DFT results

crystal & functional & remark & grain boundary energy per unit area [J/m²] \\
\hline
the asymmetric 69° grain boundary (-3 -7 5)/(3 -1 11) in L10 TiAl & RPBE & not checked against measurements; sensitive to the k-points & 1.12 \\